Sr2RuIrO6 [R-3] was studied in r2SCAN meta-GGA, where its Ru-projected spin moment magnitude from a calculation with spin-orbit coupling equals 1.30 Bohr magnetons, its Ir-projected spin moment magnitude from a calculation with spin-orbit coupling equals 0.30 Bohr magnetons and its net spin moment with SOC equals 2.90 μB per formula unit. Within r²SCAN+rVV10, cesium calcium uranium selenide (Cs3Ca2USe6) [C2/m] is found to have a U-projected spin moment magnitude from a calculation with spin-orbit coupling of 1.22 Bohr magnetons.